Q: What does HSE06 ΔSCF on r2SCAN+rVV10 geometries give for an O atom (bonded to H and O) of intact adsorbed H2O2 on bare In0.5Ga0.5As (110) substrate (adsorbed at a surface density of 0.69 × 10¹⁴ per cm²) (remark: not checked against measurements; the alloy is an ordered stand-in; at best metastable, as a reacted form is lower; less sure, as electrons probably drifted into a level that the hole pulls down)?
A: The core-level O 1s binding-energy shift (relative to O bonded to H and O in gaseous H2O2) is -2.84 eV.